DFT results

Compound, Space group, Case, Functional, Remark, Result
1T-niobium disulphide, -, "Ni replacing Nb (Ni(Nb)), 1/9 substitution", HSE06+D3(BJ), -, density of states within about 0.4 eV of the Fermi energy 0.338 states/eV per atom
In9SnBi2, P4/mmm, "neutral Sn-on-In antisite (site 3 of 4), 24-atom cell", GGA-PBEsol, -, average outward displacement of the defect's nearest neighbors -0.004 Å; displacement d_max of the most displaced host atom 0.068 Å
CaCuO2, P4/mmm, "Cd substituting for Cu, 1 in 8", MS-PBEl, doubtful: it includes the strain energy of another functional's geometry, substitution energy 0.5 eV
monoclinic Pb5SnS6 (lead tin sulfide), P2/m, "(110) surface plane, 10.8 Å thick layer", HSE, -, theoretical direct band gap 1.157 eV
Hf2Ta2V3C7, R-3m, "Zr substituting for Ta, 25% Zr", optB86b-vdW, -, density of states within about 0.4 eV of the Fermi energy 0.413 states/eV per atom
(110) tetragonal calcium squarate surface, I4_1/amd, 4.9 Å thick layer, HISS, -, theoretical energy gap 6.0 eV
tetragonal CuInCl4 (copper indium chloride), I-4, -, DD-RSH-CAM, -, theoretical largest energy gap near the Fermi level 4.918 eV; theoretical E_LUMO − E_HOMO 4.918 eV
H2CoSO5, C2/c, -, OFR2, -, maximum spin magnetic moment on a single atom 2.663 Bohr magnetons
trigonal CaCu2As2 (calcium copper arsenide), P-3m1, "(11-20) surface plane, 6.0 Å thick layer", r²SCAN, -, work function φ 4.2 eV
Fe7Co2, P-3m1, -, PBEsol+DMFT, -, largest long-lived d-shell local moment in the paramagnetic state 2.011 Bohr magnetons; instantaneous d-shell moment (maximum over sites) 2.453 Bohr magnetons
monoclinic PtS4Se2SnTi, Cm, -, LDA, doubtful: it includes the strain energy of another functional's geometry, energy relative to the composition-weighted average of Sn2PtS4Se2 and Ti2PtS4Se2 in their Cm forms 14.49 meV atom⁻¹
triclinic BLiO3Zn, P-1, "Si replacing B (Si(B)) (site 2 of 2), 1/8 substitution", r²SCAN, -, substitution energy 1.7 eV
orthorhombic CaCuBi intermetallic, Pnma, -, GGA-PBEsol, -, theoretical energy gap 0.0 eV
monoclinic NbFe2Te3 (niobium iron telluride), P2_1/m, -, HSE, -, theoretical energy gap 0.0 eV
In5Al2As6Sb, Cm, "neutral In-on-Al antisite (next to 4 As), 28-atom cell, from the pure elements", r²SCAN+rVV10, doubtful: it includes the strain energy of another functional's geometry, ΔE_f 0.4 eV
MgPSe3, -, "Si replacing P (Si(P)) in a sheet, x_Si = 12.5%", HSE03, doubtful, total spin moment per cell 1 Bohr magnetons
Mg2FePd9, P4/mmm, "neutral Fe-on-Pd antisite (site 1 of 4), 48-atom cell, from the pure elements", BEEF-vdW, doubtful: it includes the strain energy of another functional's geometry, ΔE_f -0.2 eV
tetragonal SrIr2In2 intermetallic, I4/mmm, -, LDA, doubtful: it includes the strain energy of another functional's geometry, formation enthalpy -0.3 eV/atom
trigonal CaMg5P4 (calcium magnesium phosphide), P-3m1, "(11-20) surface plane, 4.2 Å thick layer", HSE, -, E_vac − E_CBM 2.8 eV
Mn2Ni10Al3Ga, Amm2, -, GGA-PBEsol, -, average distance from Al to its 12 nearest neighbors 2.517 Å
orthorhombic Ba2CdP2 (barium cadmium phosphide), Cmc2_1, "(110) surface plane, 12.9 Å thick layer", GAM, -, IP 2.6 eV
Ag2SnSSe2, Cmc21, -, r²SCAN+rVV10, doubtful: the gap is so narrow that the bands may be inverted, hole effective mass m_h* harmonically averaged over directions 1.283 m₀
LaIrSbO6, P312, "(11-20) surface, 7.9 Å film", MACE-MPA-0 (machine-learned potential), -, surface energy σ 1.2 J/m2
monoclinic ordered Zr0.75Ti0.25SSe, Cm, -, rVV10, -, ω_max(Γ) of the simulation cell 315.6 cm^-1